amorphous HfO2 initially with 6.7 OH per nm², after 5.0 per nm² of the OH were replaced with F, recoil ejection of HfF from the surface, kick along the outward normal to the group HfF as a whole with ligands that it shared with its neighbours, which has 5 Hf-O and 1 F-Hf bonds to the surface and whose Hf lies 4.36 Å below the highest atom, 1.19 nm² cell at 0 K, one trajectory after a recoil of 26.71 eV, the departing fragment being the kicked atoms with any ligands that hung on them, less any that have broken away / r²SCAN molecular dynamics (remark: may be off, as the trajectory didn't conserve energy well; a learned potential made the glass) / out-of-plane kinetic energy of the departing fragment at 94.3 fs 7.65 eV / out-of-plane kinetic energy of the departing fragment at 112.3 fs 5.91 eV / out-of-plane kinetic energy of the departing fragment at 136.3 fs 5.23 eV / out-of-plane kinetic energy of the departing fragment at 157.3 fs 4.80 eV / out-of-plane kinetic energy of the departing fragment at 181.3 fs 3.81 eV / out-of-plane kinetic energy of the departing fragment at 211.3 fs 3.12 eV
initially bare Al(100), then modified (added F: 3.1 per nm²), recoil ejection of AlF from the surface, kick along the outward normal to the group AlF as a whole, which has 3 Al-F bonds to the surface and whose Al lies 1.62 Å below the highest atom, 1.27 nm² cell at 0 K, one trajectory after a recoil of 8.665 eV, the departing fragment being the kicked atoms with any ligands that hung on them, less any that have broken away / r²SCAN molecular dynamics / out-of-plane kinetic energy of the departing fragment at 8.83 fs 6.98 eV / out-of-plane kinetic energy of the departing fragment at 20.6 fs 3.55 eV / out-of-plane kinetic energy of the departing fragment at 35.71 fs 1.08 eV / out-of-plane kinetic energy of the departing fragment at 182.38 fs 1.78 eV / out-of-plane kinetic energy of the departing fragment at 199.02 fs 1.37 eV / out-of-plane kinetic energy of the departing fragment at 335.87 fs 0.23 eV
H-modified Cu(111) (9.1 H nm⁻² added to the bare surface), recoil ejection of CuH from the surface, kick along the outward normal to the group CuH as a whole with ligands that it shared with its neighbours, which has 9 Cu-Cu, 1 Cu-H and 2 H-Cu bonds to the surface and whose Cu lies 0.93 Å below the highest atom, 0.66 nm² cell at 0 K, one trajectory after a recoil of 5.359 eV, the departing fragment being the kicked atoms with any ligands that hung on them, less any that have broken away / r²SCAN molecular dynamics / out-of-plane kinetic energy of the departing fragment at 136.15 fs 0.41 eV / out-of-plane kinetic energy of the departing fragment at 188.49 fs 0.22 eV